AlIn (P4/mmm) (+4.5% uniaxial strain along [001], other dimensions held) was studied in PET-OMat-S (machine-learned potential) (remark: doubtful: it relaxed to a cell whose proportions differ from the given one's by over 8%; without LO-TO splitting), where its maximum zone-center phonon frequency (no LO-TO splitting) equals 153 cm-1.